Relaxed structures from a DFT study of these cases:
- In in place of one Si atom in the top plane of the Si/Ti-terminated Ti5Si3(0001) surface
- In in place of one Si atom 2.6 Å below the Si/Ti-terminated Ti5Si3(0001) surface
- In in place of one Si atom 5.1 Å below the Si/Ti-terminated Ti5Si3(0001) surface

They can include metastable forms, forms that only their symmetry keeps from distorting, and reference structures, such as a clean host or a free molecule. Many lattices were held, and may come from another functional. Learned potentials proposed many of the starting structures, and made any amorphous part.

A slab (1 In, 17 Si and 28 Ti atoms), relaxed in rev-vdW-DF2 with the first 16 atoms held:
46
Lattice="7.4436 0 0 -3.7218 6.4463 0 0 0 26.3" pbc="T T F"
Si 2.915 0 5.5
Ti 5.585 0 5.5
Ti 0.929 1.609 5.5
Si -1.458 2.524 5.5
Si 2.264 3.922 5.5
Ti -2.793 4.837 5.5
Ti 3.722 2.149 6.776
Ti 0 4.298 6.776
Ti 1.858 0 8.052
Si 4.529 0 8.052
Ti -0.929 1.609 8.052
Si 1.458 2.524 8.052
Si -2.264 3.922 8.052
Ti 2.793 4.837 8.052
Ti 3.722 2.149 9.328
Ti 0 4.298 9.328
Si 2.924 0.001 10.608
Ti 0.923 1.596 10.597
Si -1.46 2.53 10.596
Si 2.259 3.914 10.608
Ti -2.799 4.848 10.617
Ti 1.878 6.445 10.597
Ti 3.726 2.151 11.876
Ti -0.004 4.295 11.876
Ti -0.922 1.597 13.141
Si 1.462 2.525 13.136
Si 0.804 6.443 13.136
Si -2.259 3.912 13.178
Ti 2.794 4.835 13.172
Ti -1.862 6.444 13.172
Ti 3.715 2.136 14.446
Ti 0.014 4.297 14.446
Ti 0.938 1.566 15.628
Ti 1.897 6.417 15.628
Si -1.449 2.51 15.672
Ti -2.818 4.88 15.709
Si 2.241 3.872 15.771
Si -0.752 6.441 15.771
Ti 3.866 2.24 17.155
Ti -0.151 4.218 17.155
Ti -0.788 1.364 18.004
Ti 1.806 0.037 18.099
Ti 2.787 4.9 18.099
Si 1.516 2.556 18.158
Si 0.75 6.411 18.157
In -2.21 3.83 19.085

A slab (1 In, 17 Si and 28 Ti atoms), relaxed in rev-vdW-DF2 with the first 16 atoms held:
46
Lattice="7.4436 0 0 -3.7218 6.4463 0 0 0 26.3" pbc="T T F"
Si 2.915 0 5.5
Ti 5.585 0 5.5
Ti 0.929 1.609 5.5
Si -1.458 2.524 5.5
Si 2.264 3.922 5.5
Ti -2.793 4.837 5.5
Ti 3.722 2.149 6.776
Ti 0 4.298 6.776
Ti 1.858 0 8.052
Si 4.529 0 8.052
Ti -0.929 1.609 8.052
Si 1.458 2.524 8.052
Si -2.264 3.922 8.052
Ti 2.793 4.837 8.052
Ti 3.722 2.149 9.328
Ti 0 4.298 9.328
Si 2.92 0 10.578
Ti 5.599 0 10.614
Ti 0.92 1.598 10.597
Si 5.98 2.531 10.609
Si 2.258 3.915 10.61
Ti 4.642 4.848 10.597
Ti 3.719 2.139 11.874
Ti -0.003 4.307 11.874
Ti 1.812 0 13.072
Si 1.455 2.51 13.15
Si 4.509 0 13.202
Ti 6.5 1.609 13.177
Si -2.267 3.936 13.15
Ti 2.778 4.837 13.177
Ti 3.725 2.229 14.423
Ti 0.004 4.217 14.423
In 2.95 0 15.749
Ti 5.714 0 15.717
Ti 0.827 1.647 15.744
Si 5.926 2.556 15.749
Si 2.204 3.891 15.75
Ti 4.549 4.799 15.745
Ti 3.726 2.233 17.255
Ti 0.003 4.213 17.255
Ti 6.496 1.612 18.135
Ti 2.774 4.834 18.135
Ti 1.856 0 18.271
Si 4.543 0 18.293
Si 1.437 2.469 18.391
Si -2.285 3.978 18.393

A slab (1 In, 17 Si and 28 Ti atoms), relaxed in rev-vdW-DF2 with the first 16 atoms held:
46
Lattice="7.4436 0 0 -3.7218 6.4463 0 0 0 26.3" pbc="T T F"
Si 2.915 0 5.5
Ti 5.585 0 5.5
Ti 0.929 1.609 5.5
Si -1.458 2.524 5.5
Si 2.264 3.922 5.5
Ti -2.793 4.837 5.5
Ti 3.722 2.149 6.776
Ti 0 4.298 6.776
Ti 1.858 0 8.052
Si 4.529 0 8.052
Ti -0.929 1.609 8.052
Si 1.458 2.524 8.052
Si -2.264 3.922 8.052
Ti 2.793 4.837 8.052
Ti 3.722 2.149 9.328
Ti 0 4.298 9.328
Ti -2.818 4.881 10.531
Ti 5.588 0.008 10.609
Ti 0.921 1.611 10.609
Si -1.466 2.54 10.644
Si 2.275 3.924 10.605
Si -0.814 6.439 10.605
Ti 3.665 2.105 11.876
Ti 0.067 4.324 11.876
Si 4.503 0.027 13.189
Ti 1.868 0.1 13.213
Ti -0.871 1.509 13.197
Si 1.447 2.56 13.189
In -2.262 3.918 13.216
Ti 2.701 4.878 13.213
Ti 3.651 2.088 14.522
Ti 0.088 4.329 14.522
Si -1.468 2.542 15.72
Ti 0.927 1.59 15.755
Si 2.268 3.889 15.81
Si -0.78 6.426 15.81
Ti 1.882 6.439 15.755
Ti -2.818 4.881 15.897
Ti 3.766 2.167 17.247
Ti -0.038 4.268 17.247
Ti -0.923 1.599 18.123
Ti 2.782 4.789 18.198
Ti -1.817 6.432 18.198
Si 1.45 2.479 18.334
Si 0.85 6.43 18.334
Si -2.282 3.953 18.465
